Computed values

When an O atom (bonded to 4 In; 2.97 Å from the defect) at interstitial H (charge -1; as a hydroxyl; nearest metals Zn at 2.3 Å, Zn at 2.5 Å, In at 2.8 Å, Zn at 3.3 Å and In at 3.3 Å) in amorphous In-Zn-O with In:Zn = 1:1 is calculated with HSE06 on r2SCAN geometries (remark: such values missed their lab check; a learned potential made the glass; it may ionize in a larger cell; metals trap two of the electrons, and in HSE06 such forms are almost never as stable as charge +1), the C_Q (e²qQ/h) of ¹⁷O is -3.32 MHz. We ran r²SCAN on copper replacing aluminum at a Σ5 (210)[001] symmetrical tilt boundary in CsCl-structured NiAl (number of solute atoms per unit GB area = 5.45 nm⁻²) and found that its shortest copper-nickel distance is 2.52 Å, its shortest copper-aluminum distance is 2.73 Å, its nearest-neighbour Cu–Cu spacing (minimum) is 2.86 Å, its Q_Bader of solute Cu is -0.15 e and its normal expansion relative to the clean grain boundary is -0.10 Å. When the band of the Si-O stretch of OH bonded to Hf and Si (one mode per cell) at the reacting site after the step Hf-O-H* + SiH(NMe2)3 → Hf-O-SiH(NMe2)2* + HNMe2 (earlier: HfCl4 binds at O-H and loses Cl as HCl, then H2O replaces the grafted group's Cl with OH, releasing HCl (three times)) on α-cristobalite SiO2(101) with 4.9 single silanols per nm² (1.6 nm² cell) is calculated with rev-vdW-DF2 (remark: not checked against measurements; the product may have lower forms), the IR intensity per cell with the field normal to the surface is 38 km/mol. We ran rev-vdW-DF2 on adsorbed SiH2I2 on NiSi(111) (mixed Ni/Si termination, I precoverage 5.2 nm⁻²) (lateral cell area: 1.16 nm²) (remark: it may split as it lands) and found that its net Bader charge of the adsorbate is -0.02 e, its work function shift upon adsorption is 0.19 eV and its ω_max of the adsorbate (harmonic) is 2191 cm-1. We ran DD-RSH-CAM on Cd_{Y} in YAG (yttrium aluminium garnet) and found that its d_min(Cd–O), q = 0 is 2.26 Å, its off-center distance of the Cd dopant, charge state 0 is 0.13 Å, its d_min(Cd–O), q = -1 is 2.33 Å and its off-center distance of the Cd dopant, charge state -1 is 0.00 Å. We ran r²SCAN on a single C atom inserted into amorphous Ti35Al15N50 (in one cell, at the most stable site, with nearby atoms Ti 1.95, Al 1.97, Ti 2.08, Ti 2.22, Ti 2.32, Ti 2.48 Å away, without zero-point energy) (remark: not checked against measurements; the glass itself settled at a site, which makes this unsure; a learned potential made the glass) and found that its solution energy per atom at the lowest-energy site, referenced to diamond is -0.73 eV. We ran rev-vdW-DF2 on an ordered monolayer of the carboxylic acid C5H10O2 (R-COOH → RCOO* + H*, R = butyl, H* on a surface anion) on bare tetragonal SrTiO3(001), TiO2-ended (3.3 molecules per nm², 1 per cell) and found that its total number of gauche linkages in the tails is 0 per cell, its avg. no. of bonds to substrate is 2 per molecule and its average length of the bonds between the molecule's oxygen and surface titanium is 2.06 Å. We ran rev-vdW-DF2 on gaseous Lu(phen)(acac)3 (from the crystal with space group P21/c, Z = 4 per primitive cell, hypothetical packing taken from the Er analogue) and found that its magnitude of the molecular dipole is 6.02 D, its average lutetium–oxygen bond length is 2.254 Å and its average lutetium–nitrogen bond length is 2.525 Å. When the reaction GeH3* → GeH2* + H* (decomposition of an adsorbed fragment; the group's H moves to a surface Si atom that is two bonds from its site, and its Ge atom bonds to a surface Si atom that is bonded to its site) at two neighbouring rebonded atoms at a step's foot (Si-GeH3 and Si-H) on rebonded SB step model of otherwise clean Si(001)-(2 × 1) (lateral cell area of 4.73 nm²) is calculated with r2SCAN+rVV10 (remark: a bare dimer is flat rather than buckled in some state; its electronic state is in doubt; the steps were kept buckled, though a level form with spins is lower in some methods), the zero-point energy difference between transition state and initial state is -0.11 eV and the ZPE correction to the reaction energy is 0.02 eV. When the reaction TiCl4 → TiCl3* + Cl* (dissociative adsorption) on rutile-phase TiO2(110) without adsorbates (lateral cell area of 1.15 nm²) is calculated with HSE06-D3(BJ)//r2SCAN+rVV10 (remark: not checked against measurements; sensitive to the slab's thickness), the E_ads of the unreacted molecule (negative = bound) is -1.02 eV, the overall reaction energy, from the separated reactants to the product is -2.21 eV and the product energy referenced to the separated reactants, at the energetically preferred site found is -3.05 eV. When H_{O} in IGZO in No. 160 (ordered crystal model, O site in a 1 Ga/3 Zn coordination shell, defect charge q = +1, N_def = 1×10^20 cm^-3, phonon-electron scattering omitted) is calculated with r2SCAN + T-matrix and Boltzmann transport (remark: this method missed its lab check on dopants that give free carriers; the defect's scattering is probably a little low; the real, disordered material conducts heat much less well), the avg. phonon-defect scattering rate (ΔIFC only, f = 0.5 THz) is 0.0074 ns⁻¹ and the avg. phonon-defect scattering rate (ΔIFC only, f = 1 THz) is 0.17 ns⁻¹. When an intermediate of the gas-phase ligand exchange GaH(C2H5)2 + BH3 → GaH2(C2H5) + BH2CH2CH3 (singlet, with both the old and the new bonds) is calculated with r2SCAN-D4//ωB97X-D3(BJ) (remark: not checked against measurements), the enthalpy change from the free reactants at 298 K is -130.6 kJ mol⁻¹. When a periodically ordered alloy containing 1 Hf_Ti per 8 Ti lattice sites in titanium(III) nitride in No. 225 (neutral Ti7HfN8 cell of symmetry Fm-3m, in tension along [100], other stresses relaxed) is calculated with r²SCAN, the strain energy at 13.8% tensile strain is 187.6 meV per atom, the strain energy at 15% tensile strain is 211.9 meV per atom and the strain energy at 17.5% tensile strain is 259.6 meV per atom. We ran r²SCAN on the Li_{Ga}–F_{i} center in gallium mononitride (N↑ − N↓ equivalent to 1 μB at q = 0 and 0 μB at q = -1) (remark: the same atoms are lower as another defect; from an extrapolated curve; such values missed their lab check) and found that its Franck–Condon relaxation energy in charge state 0 after a vertical transition from charge state -1 is 0.40 eV and its mean number of phonons emitted (Huang–Rhys factor) on relaxing in charge state 0 from the charge -1 geometry is 10. We ran detailed balance with unit sticking on r2SCAN+rVV10//rev-vdW-DF2 on PH3 adsorbed on Al/Ru-terminated RuAl(110) (remark: the same calculation in rev-vdW-DF2 missed its lab check on binding energies; some starts fell apart, so it may be short-lived; the slab's lower magnetic state isn't used) and found that its log₁₀ of the desorption rate coefficient in s⁻¹ at 200 °C is -3.9, its log₁₀ of the desorption rate coefficient in s⁻¹ at 300 °C is -0.6 and its log₁₀ of the desorption rate coefficient in s⁻¹ at 400 °C is 1.7. When interstitial H near the interface of nitrided SiO2 on the polar faces of 4H-SiC (0.3 Å into the amorphous SiO2 from interface 2, the C face, (000-1), of 4H-SiC against nitrided SiO2, bonded to 1 N at charge +1, bonded to 1 C at charge -1) is calculated with TASK (remark: one site in one model; shallow levels aren't counted; includes a wider rearrangement of the stack; its rebonding leaves an atom further out short of a bond), the most stable defect charge state at the valence-band edge of 4H-SiC is 1 e and the stable charge state at the CBM of 4H-SiC is -1 e. When H_{O} in monoclinic zirconium(IV) oxide in No. 14 (threefold-coordinated O site, +1 charge state, free-carrier scattering neglected, defect concentration 1×10²⁰ cm⁻³) is calculated with HSE06 (partly with r2SCAN force constants) + T-matrix and Boltzmann transport (remark: the same calculation in r2SCAN missed its lab check on dopants that give free carriers; the host's anharmonic force constants fit less well than usual), the mean rate of pure mass-difference scattering of phonons by defects at 3 THz is 0.24 ns⁻¹, the mean rate of pure mass-difference scattering of phonons by defects at 4 THz is 3.3 ns⁻¹ and the mean rate of pure mass-difference scattering of phonons by defects at 6 THz is 9.2 ns⁻¹. We ran r2SCAN+rVV10 on polar orthorhombic Hf0.5Zr0.5O2 (space group 29) with cation-site Be at 3.12% and compensating O vacancies on 1.56% of the O sublattice (in-plane lattice fixed to the polar phase's (111) plane at 0% biaxial strain, most stable orientation of this phase, one Zr16Hf15BeO63 special quasirandom structure) and found that its V/N_cation is 33.58 Å^3 and its average biaxial film stress σ_f (compressive negative) is 0.3 GPa. When an O atom (of a hydroxyl; neighbours Zn at 2.02 Å (which has 4 O), Zn at 2.06 Å (4 O), In at 2.20 Å (5 O); H at 0.990 Å; 0.99 Å from the defect) at interstitial H (charge +1; as a hydroxyl; nearest metals Zn at 2.4 Å, Zn at 2.4 Å, Zn at 2.6 Å, Zn at 2.6 Å and In at 2.6 Å) in amorphous In-Zn-O with In:Zn = 1:3 (broadening width 1 eV, energies corrected to reproduce the experimental peak in ZnO) is calculated with LAK with a full core hole on r2SCAN geometries (remark: not checked against measurements; a learned potential made the glass), the cross-section at the top of the only O K-edge NEXAFS peak is 1.58 Mb. We ran LC-ωPBE-D3(BJ)/SMD//B3LYP-D4 on rupture of the silicon–oxygen bond of the low-k organosilicate model compound Si(OSiH3)(CH3)2-OSiH3 by the H2F3⁻ anion in an aqueous medium (3 extra explicit H2O, [etchant] = 1 M, associative alternative to the lowest pathway found) (remark: this method missed its lab check) and found that its maximum Gibbs energy rise from the reactants or any minimum to a later transition state at 25 °C is 84.4 kJ mol⁻¹. We ran r2SCAN on r2SCAN+rVV10 geometries on an F atom (bonded to Cl; F-Cl 1.66 Å) of intact adsorbed ClF3 on surface-fluorinated monoclinic HfO2(001) bearing 7.6 bridging fluorine atoms per square nanometer (areal coverage of 0.95 per square nanometer) (remark: one of several forms of this termination; the surface is metastable, as it has a lower form; at best metastable, as a reacted form is lower) and found that its F Bader charge (ground state) is -0.42 e. We ran r2SCAN+rVV10 on the sulfur vacancy with an added chlorine atom near the interface of amorphous Al2O3 deposited on monolayer MoS2 (1L-MoS2 side of interface 1, defect-interface separation 1.5 Å) (remark: one site in one model; a broken-symmetry spin state; not checked against measurements) and found that its binding energy of Cl relative to a free Cl atom (positive if bound), charge state -1 before and after binding is 2.81 eV, its binding energy of Cl relative to a free Cl atom (positive if bound), charge state -2 before and after binding is 2.57 eV and its passivation energy relative to a free Cl atom (positive for binding), E_F at the conduction-band edge of monolayer MoS2 is 2.89 eV. When in-plane migration of the substitutional Si plus Al-site vacancy pair along the Σ3 (111)[1-10] symmetric tilt boundary of IrAl with the CsCl structure is calculated with GGA-PBEsol (remark: not checked against measurements), the ΔE_m ([1-10]) is 1.94 eV, the ΔE_m ([11-2]) is 1.94 eV, the migration barrier along the easiest direction, referenced to bulk is -0.62 eV and the migration barrier in the easiest direction minus the bulk's, plus the segregation energy is 0.10 eV. We ran HSE06 on a Ga dangling bond with three N back-bonds and added SH near the Si3N4 interface on the polar faces of GaN (0.6 Å deep in GaN, interface 1, Ga-face (0001) GaN/Si3N4) (remark: one site in one model; the site was built around H, so may be tight; a lower structure may be missing; a nearby site is lower; a lower state of another sort isn't counted; not checked against measurements) and found that its E_B vs. free SH radical, positive if bound, constant charge +1 is -0.41 eV.